Computed values

| Formula | System | Functional | Remark | Result |
|---|---|---|---|---|
| a-Si<sub>3</sub>N<sub>4</sub> with an areal density of 4.3 per nm² for NH<sub>2</sub> and 4.3 per nm² for NH | reaction [C4H10O3Si]H* + Ru(EtCp)2 → [C4H10O3Si]Ru(EtCp)* + EtCpH (Ru(EtCp)2 = bis(ethylcyclopentadienyl)ruthenium) at a full inhibitor layer of butyltrihydroxysilane (bound by Si(nBu)(OH)3 + NH2* → SiC4H11O3* + NH3; 3.4 per nm²), less one molecule per cell,, 10 Pa gas pressure, 1.16 nm² cell | transition-state theory on ωB97M-V//r2SCAN+rVV10 | not checked against measurements; its edge-sharing tetrahedra may be unusually reactive; one patch of a glass that a learned potential made; the product can fall back, so it assumes a further step that takes 1 s; the reference layer relaxed to a lower form; the slab has a lower form; with estimated vibrations | log10 of the net rate per site in s⁻¹ at 150 °C, ignoring competing reactions -18.8; log10 of the net rate per site in s⁻¹ at 250 °C, ignoring competing reactions -14.8; log10 of the net rate per site in s⁻¹ at 350 °C, ignoring competing reactions -11.8 |
| amorphous TiO2 with 4.1 OH per nm² | reaction O-H* + MoCl5 → O-MoCl4* + HCl at a full inhibitor layer of aniline (bound by aniline + OH* → C6H6N* + H2O; 2.7 per nm²), 1.46 nm² cell, gas at 10 Pa | transition-state theory on HSE06-D3(BJ)//r2SCAN+rVV10 | not checked against measurements; from a constrained structure, not a true saddle; its electronic state is in doubt; one patch of a glass that a learned potential made; the products lie above the transition state; with estimated vibrations | log10 of the net rate per site in s⁻¹ at 250 °C, ignoring competing reactions 3.9; log10 of the net rate per site in s⁻¹ at 400 °C, ignoring competing reactions 3.6; log10 of the net rate per site in s⁻¹ at 550 °C, ignoring competing reactions 2.8 |
| amorphous HfO<sub>2</sub> surface with an OH density of 6.7 nm⁻² | reaction O-H* + Hf(NMe2)4 → O-Hf(NMe2)3* + HNMe2 (Hf(NMe2)4 = tetrakis(dimethylamido)hafnium) at a full inhibitor layer of 2,2,6,6-tetramethyl-3,5-heptanedione (enol) (bound by Hthd + OH* → C11H19O2* + H2O; 1.7 per nm²), 10 Pa gas pressure, 1.19 nm² cell | transition-state theory on optB88-vdW//r2SCAN+rVV10 | not checked against measurements; a surface atom is drawn up, over an unknown barrier; an unconfirmed saddle; one patch of a glass that a learned potential made; with estimated vibrations | log10 of the net rate per site in s⁻¹ at 150 °C, ignoring competing reactions -17.6; log10 of the net rate per site in s⁻¹ at 250 °C, ignoring competing reactions -15.3; log10 of the net rate per site in s⁻¹ at 350 °C, ignoring competing reactions -13.7 |
| bare Co(0001) | reaction [C2H5O]* + Ru(EtCp)2 → EtCp* + [C2H5O]Ru(EtCp) (Ru(EtCp)2 = bis(ethylcyclopentadienyl)ruthenium) at a full inhibitor layer of ethanol (bound by EtOH → C2H5O* + ½ H2; 5.4 per nm²), less one molecule per cell,, 1.47 nm² cell, gas at 10 Pa | transition-state theory on r2SCAN+rVV10 | not checked against measurements; a lower path may exist; from a constrained structure, not a true saddle; the final products' energy is unknown; the reference layer relaxed to a lower form; with estimated vibrations | log10 of the net rate per site in s⁻¹ at 150 °C, ignoring competing reactions -40.5; log10 of the net rate per site in s⁻¹ at 250 °C, ignoring competing reactions -33.0; log10 of the net rate per site in s⁻¹ at 350 °C, ignoring competing reactions -27.9 |
| hydroxylated ZrO<sub>2</sub>(-111) in the monoclinic phase, with 4.5 bridging OH/nm² | reaction O-H* + HfCpCl3 → O-Hf(C5H5)Cl2* + HCl (HfCpCl3 = trichloro(cyclopentadienyl)hafnium), 10 Pa gas pressure, 1.33 nm² cell | transition-state theory on r2SCAN+rVV10 | this method missed its lab check on sticking probabilities; a higher saddle may lie on the way; an unconfirmed saddle; an upper limit; includes a rearrangement of the surface; with estimated vibrations | log10 of the net rate per site in s⁻¹ at 150 °C, ignoring competing reactions -6.4; log10 of the net rate per site in s⁻¹ at 250 °C, ignoring competing reactions -2.8; log10 of the net rate per site in s⁻¹ at 350 °C, ignoring competing reactions -0.4; log10 of the net rate per site in s⁻¹ at 450 °C, ignoring competing reactions 1.4 |
| bare W(110) | reaction AlMe2(OiPr) → AlMe(OiPr)* + Me* (AlMe2(OiPr) = isopropoxodimethylaluminium) at a full inhibitor layer of (dimethylamino)trimethylsilane (bound by SiMe3(NMe2) → SiC5H14N* + ½ H2; 2.0 per nm²), 1.48 nm² cell, gas at 10 Pa | transition-state theory on optB88-vdW//r2SCAN+rVV10 | not checked against measurements; from a constrained structure, not a true saddle; the product can fall back, so it assumes a further step that takes 1 s; the top may be a constrained point on the way into the layer; with estimated vibrations | log10 of the net rate per site in s⁻¹ at 150 °C, ignoring competing reactions -2.9; log10 of the net rate per site in s⁻¹ at 250 °C, ignoring competing reactions -4.2; log10 of the net rate per site in s⁻¹ at 350 °C, ignoring competing reactions -6.0 |
| clean ruthenium (0001) surface | reaction [C2H3O2]* + Ru(cymene)(chd) → [C2H3O2]Ru(cymene)* + chd (Ru(cymene)(chd) = (1,3-cyclohexadiene)(p-cymene)ruthenium) at a full inhibitor layer of acetic acid (bound by AcOH → C2H3O2* + ½ H2; 7.6 per nm²), less one molecule per cell,, 10 Pa gas pressure, 1.57 nm² cell | transition-state theory on optB88-vdW//r2SCAN+rVV10 | not checked against measurements; a spectator ligand has slipped on or left its metal; an unconfirmed saddle; with estimated vibrations | log10 of the net rate per site in s⁻¹ at 150 °C, ignoring competing reactions -27.4; log10 of the net rate per site in s⁻¹ at 250 °C, ignoring competing reactions -22.2; log10 of the net rate per site in s⁻¹ at 350 °C, ignoring competing reactions -18.7 |
| 0.50 ML O/Mo(110) in the (2×1) phase (3-fold hollow sites) | reaction SiMe3(NMe2) → C5H14NSi* + H* (by C-H scission, on the surface's metal atoms; SiMe3(NMe2) = (dimethylamino)trimethylsilane), 10 Pa gas pressure, 1.12 nm² cell | transition-state theory on rev-vdW-DF2//r2SCAN+rVV10 | this method missed its lab check on sticking probabilities; assumes that the H is carried off | log10 of the net rate per site in s⁻¹ at 150 °C, ignoring competing reactions 4.2; log10 of the net rate per site in s⁻¹ at 250 °C, ignoring competing reactions 3.6; log10 of the net rate per site in s⁻¹ at 350 °C, ignoring competing reactions 3.0; log10 of the net rate per site in s⁻¹ at 450 °C, ignoring competing reactions 2.6 |
| bare TiN(100) slab | reaction SiH3(NSi2H6) → SiH3* + NSi2H6*, 10 Pa gas pressure, 1.16 nm² cell | transition-state theory on rev-vdW-DF2//r2SCAN+rVV10 | this method missed its lab check on sticking probabilities; from a constrained structure, not a true saddle; the product can fall back, so it assumes a further step that takes 1 s; the product isn't quite the equation's; with estimated vibrations | log10 of the net rate per site in s⁻¹ at 150 °C, ignoring competing reactions 0.0; log10 of the net rate per site in s⁻¹ at 250 °C, ignoring competing reactions -1.9; log10 of the net rate per site in s⁻¹ at 350 °C, ignoring competing reactions -4.1; log10 of the net rate per site in s⁻¹ at 450 °C, ignoring competing reactions -5.7 |
| clean copper (111) surface | reaction RuO4 → RuO3* + O* at a full inhibitor layer of pyrrole (bound by pyrrole → C4H4N* + ½ H2; 4.0 per nm²), 10 Pa gas pressure, 1.48 nm² cell | transition-state theory on rev-vdW-DF2//r2SCAN+rVV10 | not checked against measurements; its electronic state is in doubt; the inhibitors move aside, over an unknown barrier; the product can fall back, so it assumes a further step that takes 1 s; with estimated vibrations | log10 of the net rate per site in s⁻¹ at 150 °C, ignoring competing reactions -7.0; log10 of the net rate per site in s⁻¹ at 250 °C, ignoring competing reactions -5.5; log10 of the net rate per site in s⁻¹ at 350 °C, ignoring competing reactions -4.5 |
| model SiOCH: methylated a-SiO<sub>2</sub>, 2.8 Si-CH<sub>3</sub> nm⁻², 1.4 OH nm⁻² | reaction C2H3O2* + NH3 → AcOH + NH2* at a full inhibitor layer of acetic acid (bound by AcOH + OH* → C2H3O2* + H2O; 0.7 per nm²), 10 Pa gas pressure, 1.45 nm² cell | transition-state theory on rev-vdW-DF2//r2SCAN+rVV10 | r2SCAN+rVV10 missed its lab check on layers' densities and losses; one patch of a glass that a learned potential made; the slab may have a lower form | log10 of the net rate per site in s⁻¹ at 150 °C, ignoring competing reactions -3.1; log10 of the net rate per site in s⁻¹ at 250 °C, ignoring competing reactions -2.5; log10 of the net rate per site in s⁻¹ at 350 °C, ignoring competing reactions -2.0; log10 of the net rate per site in s⁻¹ at 450 °C, ignoring competing reactions -1.7 |
| amorphous Al<sub>2</sub>O<sub>3</sub> surface with an OH density of 7.2 nm⁻² | reaction O-H* + Si(nPr)Cl3 → O-Si(nPr)Cl2* + HCl (Si(nPr)Cl3 = trichloro(propyl)silane), 10 Pa gas pressure, 1.11 nm² cell | transition-state theory on optB88-vdW//r2SCAN+rVV10 | r2SCAN+rVV10 missed its lab check on sticking probabilities; includes a surface proton's move; one patch of a glass that a learned potential made; other bonds change too; the slab has a lower form | log10 of the net rate per site in s⁻¹ at 150 °C, ignoring competing reactions 4.3; log10 of the net rate per site in s⁻¹ at 250 °C, ignoring competing reactions 4.1; log10 of the net rate per site in s⁻¹ at 350 °C, ignoring competing reactions 3.5; log10 of the net rate per site in s⁻¹ at 450 °C, ignoring competing reactions 2.8 |